Simulation summary

With r²SCAN, we obtain for the hafnium cobalt silicide HfCoSi [Pnma, #62] a net magnetic moment of 0.27 μB/atom.
With r2SCAN+U, we obtain for the calcium cadmium chromium oxide Ca3CdCr8O16 [Pm, #6] a largest atomic moment of 2.45 μB, a magnetisation of 0.00 T and a lead of parallel spins over the best other order of -5 meV per magnetic atom.
With r²SCAN, we obtain for the potassium yttrium magnesium chloride KYMgCl6 [P312, #149] a volume of 29.5 Å³/atom.
Calculations on the lanthanum manganese tin oxide LaMnSnO [P4/nmm, #129] with r²SCAN yield a net magnetic moment of 0.00 μB/atom.
With r²SCAN, we obtain for the lithium nickel fluoride LiNi2F6 [P42/mnm, #136] a volume of 10.2 Å³/atom.
With GGA-PBE, we obtain for W3BP2 [P-62m, #189] a density of 12.75 g/cm³, an energy above competing phases of 19 meV/atom, a cohesive energy of 6.78 eV/atom and a states at Fermi level of 0.35 per eV per atom.
Calculations on the yttrium copper antimonide Y3Cu3Sb4 [I-43d, #220] with GGA-PBE yield a volume of 22.1 Å³/atom.
With r²SCAN, we obtain for MoKrCl3 [P63/mmc] a largest atomic moment of 1.85 μB, a magnetisation of 0.00 T and a lead of parallel spins over the best other order of -157 meV per magnetic atom.
With r²SCAN, we obtain for the niobium iron hydride NbFeH3 [Cmcm, #63] a net magnetic moment of 0.00 μB/atom.
Calculations on NiSnO2(OH)2 [P21/c, #14] with r2SCAN+rVV10 yield a formation energy of -1.47 eV/atom.
Calculations on AgYOS [P4/nmm, #129] with r2SCAN+D4 yield a density of 6.01 g/cm³ and an energy above competing phases of 68 meV/atom.
With r2SCAN+rVV10, we obtain for KNb2O3N [Pmm2, #25] a density of 4.62 g/cm³, an energy above competing phases of 322 meV/atom and a cohesive energy of 6.08 eV/atom.